Computed values

1. BaNiGa$_2$ (R$\bar{3}$m): HSE12s mean density of states in a window of roughly ±0.2 eV centred on E$_F$ 0.630 states/eV per atom, Fermi-surface average of v$_F$ 5.119 10⁵ m/s
2. VNiSb (F$\bar{4}$3m), at 2.5 gigapascals: LDA mean density of states in a window of roughly ±0.2 eV centred on E$_F$ 1.051 states/eV per atom, Fermi-surface average of v$_F$ 1.203 10⁵ m/s, spin polarization around the Fermi energy 77.64 %, highest spin magnetic moment among all atomic sites 1.571 Bohr magnetons
3. AgCu$_2$InSe$_4$ (I$\bar{4}$2m), in the unit cell of AgCd$_2$InSe$_4$: vdW-DF3-opt2 mean density of states in a window of roughly ±0.2 eV centred on E$_F$ 0.889 states/eV per atom
4. SrAuIn$_2$Ge (I4mm): BEEF-vdW mean density of states in a window of roughly ±0.2 eV centred on E$_F$ 0.280 states/eV per atom
5. RhPdCuAl (F$\bar{4}$3m), at 12 gigapascals: r²SCAN mean density of states in a window of roughly ±0.2 eV centred on E$_F$ 0.247 states/eV per atom, Fermi-surface average of v$_F$ 6.906 10⁵ m/s
6. NiAlP (F$\bar{4}$3m): BLYP mean density of states in a window of roughly ±0.2 eV centred on E$_F$ 0.214 states/eV per atom, Fermi-surface average of v$_F$ 5.100 10⁵ m/s
7. EuMn$_2$P$_2$ (P$\bar{3}$m1): SOGGA mean density of states in a window of roughly ±0.2 eV centred on E$_F$ 0.864 states/eV per atom, spin polarization around the Fermi energy 41.08 %, highest spin magnetic moment among all atomic sites 6.383 Bohr magnetons
8. Ta3Mo (Immm), on the lattice of Zr3Mo: r²SCAN mean density of states in a window of roughly ±0.2 eV centred on E$_F$ 1.028 states/eV per atom, Fermi-surface average of v$_F$ 3.931 10⁵ m/s
9. CaCuGeH (P4/nmm): PBEsol mean density of states in a window of roughly ±0.2 eV centred on E$_F$ 0.333 states/eV per atom, arithmetic mean of the Voigt and Reuss shear moduli 31.77 GPa, Hill Young's modulus E$_H$ 80.37 GPa, C11 122.4 GPa, C12 24.50 GPa, C13 38.00 GPa
10. C40 VSi2 (P6222), -2.4% uniaxial strain along [11-20]: PBEsol mean density of states in a window of roughly ±0.2 eV centred on E$_F$ 0.594 states/eV per atom, strain-induced change in total energy 9.077 meV atom⁻¹, uniaxial stress σ (positive in tension) -9.855 GPa
11. ZrSSe (P$\bar{3}$m1), in the unit cell of PtSSe: LDA (remark: doubtful: it relaxed to a cell whose proportions differ from the given one's by over 8%) mean density of states in a window of roughly ±0.2 eV centred on E$_F$ 0.211 states/eV per atom
12. YRuPdSi2 (I-4m2): optB88-vdW mean density of states in a window of roughly ±0.2 eV centred on E$_F$ 0.484 states/eV per atom
13. MoAg (Amm2): r²SCAN-L mean density of states in a window of roughly ±0.2 eV centred on E$_F$ 0.641 states/eV per atom
14. ordered Sn$_{0.5}$Ge$_{0.5}$ (F$\bar{4}$3m), biaxial ε$_∥$ = +3%, (001) plane: PBEsol mean density of states in a window of roughly ±0.2 eV centred on E$_F$ 0.075 states/eV per atom, strain-induced change in total energy 12.30 meV atom⁻¹, mean in-plane stress σ$_∥$ (positive = tensile) 2.179 GPa
15. D022 niobium trialuminide, [100] axis strained uniaxially by -0.5%: PBEsol mean density of states in a window of roughly ±0.2 eV centred on E$_F$ 0.163 states/eV per atom, Fermi-surface average of v$_F$ 2.919 10⁵ m/s, strain-induced change in total energy 0.261 meV atom⁻¹, uniaxial stress σ (positive in tension) -1.082 GPa
16. Hf2Mo (Cmcm), on the lattice of Ta2Mo: HSEsol+SOC mean density of states in a window of roughly ±0.2 eV centred on E$_F$ 0.742 states/eV per atom
17. MgLaCu2 (P63/mmc): HISS mean density of states in a window of roughly ±0.2 eV centred on E$_F$ 0.619 states/eV per atom
18. HfTi$_2$NbN$_4$ (Pmm2), in the unit cell of HfZr$_2$NbN$_4$: HSE12+SOC mean density of states in a window of roughly ±0.2 eV centred on E$_F$ 0.343 states/eV per atom
19. CoNi5 (P-6m2): AM05+SOC mean density of states in a window of roughly ±0.2 eV centred on E$_F$ 1.587 states/eV per atom, highest spin magnetic moment among all atomic sites 1.705 Bohr magnetons, maximum on-site orbital magnetic moment (absolute value) 0.070 Bohr magnetons
20. ordered Ta$_{0.5}$Nb$_{0.5}$Mo (Fm$\bar{3}$m): HSE06 (remark: doubtful) mean density of states in a window of roughly ±0.2 eV centred on E$_F$ 0.591 states/eV per atom
21. In$_2$PbBi$_2$ (C2/m): PBEsol (remark: doubtful) mean density of states in a window of roughly ±0.2 eV centred on E$_F$ 0.378 states/eV per atom
22. Ta$_2$CrFe (Fm$\bar{3}$m): r²SCAN mean density of states in a window of roughly ±0.2 eV centred on E$_F$ 0.292 states/eV per atom, Fermi-surface average of v$_F$ 4.158 10⁵ m/s
23. Pt$_3$Au (P$\bar{6}$m2): r²SCAN mean density of states in a window of roughly ±0.2 eV centred on E$_F$ 1.224 states/eV per atom, Fermi-surface average of v$_F$ 3.879 10⁵ m/s, ħω_p (directional average) 6.643 eV, Drude plasma frequency for light polarized in the basal plane 7.450 eV, free-carrier plasma energy in the c direction 4.626 eV, (ρλ)_avg over directions 6.205 10⁻¹⁶ Ω m²
24. BaFe$_2$PAs (I4mm), [100] axis strained uniaxially by +0.75%: r²SCAN mean density of states in a window of roughly ±0.2 eV centred on E$_F$ 0.552 states/eV per atom, strain-induced change in total energy 0.494 meV atom⁻¹, uniaxial stress σ (positive in tension) 1.101 GPa